First-principles data

Within PBEsol+D3(BJ), BaMgAl3 (I-4m2, no. 119) (-1% uniaxial strain along [100]) is found to have an electronic density of states near the Fermi level (within about 0.2 eV) of 0.339 states/eV per atom, an E_strained − E_unstrained of 0.541 meV atom⁻¹ and a σ (uniaxial, tension positive) of -0.769 GPa.
Zr2AlN (R-3m, no. 166) was studied in PBEsol, where its electronic density of states near the Fermi level (within about 0.2 eV) equals 0.367 states/eV per atom, its mean Fermi speed equals 4.553 10⁵ m/s, its Drude plasma energy ħω_p averaged over directions equals 3.941 eV, its free-carrier plasma energy in the ab plane equals 3.932 eV, its c-axis Drude plasma frequency equals 3.960 eV and its orientation-averaged ρλ product equals 17.23 10⁻¹⁶ Ω m².
Within rVV10, YbOCl (R-3m, no. 166) (at 2 GPa) is found to have an electronic density of states near the Fermi level (within about 0.2 eV) of 3.920 states/eV per atom.
Within r2SCAN, HfNb2Mo (P4/mmm, no. 123) (+3% shear strain between [001] and [100]) is found to have an electronic density of states near the Fermi level (within about 0.2 eV) of 1.150 states/eV per atom, a mean Fermi speed of 4.316 10⁵ m/s, an E_strained − E_unstrained of 0.939 meV atom⁻¹ and a shear stress of 0.771 GPa.
SrCaN4 (C2) (-1% uniaxial strain along [010]) was studied in TASK, where its electronic density of states near the Fermi level (within about 0.2 eV) equals 0.431 states/eV per atom.
MoPdGe (P-62m, no. 189) (on the lattice of TiPdGe) was studied in LDA, where its electronic density of states near the Fermi level (within about 0.2 eV) equals 0.909 states/eV per atom.
Within HSE06, LuNbGe4 (Amm2, no. 38) (on the lattice of LuHfGe4) is found to have an electronic density of states near the Fermi level (within about 0.2 eV) of 0.171 states/eV per atom.
Ca2AgCd (P4/mmm, no. 123) was studied in HSE06, where its electronic density of states near the Fermi level (within about 0.2 eV) equals 0.630 states/eV per atom.
Within r2SCAN, ZnV4GaC2 (P-6m2, no. 187) (on the lattice of MgV4GaC2) is found to have an electronic density of states near the Fermi level (within about 0.2 eV) of 0.541 states/eV per atom.
rock-salt ZnS was studied in r2SCAN-L, where its electronic density of states near the Fermi level (within about 0.2 eV) equals 0.129 states/eV per atom.
Within PBEsol, NbB4 (Immm) is found to have an electronic density of states near the Fermi level (within about 0.2 eV) of 0.284 states/eV per atom, a Hill-averaged shear modulus G_H of 202.4 GPa, a Hill Young's modulus E_H of 480.4 GPa, a Poisson's ratio (Voigt–Reuss–Hill average) of 0.187, a longitudinal wave velocity of the polycrystalline aggregate of 10.21 km s⁻¹ and a transverse acoustic velocity v_T in polycrystalline form of 6.335 km s⁻¹.
La3ZnCd2 (P4/mmm, no. 123) (on the lattice of La3ZnIn2) was studied in LDA, where its electronic density of states near the Fermi level (within about 0.2 eV) equals 1.011 states/eV per atom.
Within r2SCAN, Zr2InAl (P4/mmm) is found to have an electronic density of states near the Fermi level (within about 0.2 eV) of 0.662 states/eV per atom, a mean Fermi speed of 4.240 10⁵ m/s, a Drude plasma energy ħω_p averaged over directions of 4.512 eV, a free-carrier plasma energy in the ab plane of 5.183 eV, a c-axis Drude plasma frequency of 2.709 eV and an orientation-averaged ρλ product of 12.87 10⁻¹⁶ Ω m².
Nb4WCr (P4/mmm, no. 123) was studied in BLYP, where its electronic density of states near the Fermi level (within about 0.2 eV) equals 1.011 states/eV per atom.
Within HSE06, LaNi2In (R-3m) is found to have an electronic density of states near the Fermi level (within about 0.2 eV) of 0.513 states/eV per atom and a mean Fermi speed of 5.442 10⁵ m/s.
IrPt (P4/nmm, no. 129) was studied in rSCAN, where its electronic density of states near the Fermi level (within about 0.2 eV) equals 1.059 states/eV per atom and its mean Fermi speed equals 4.742 10⁵ m/s.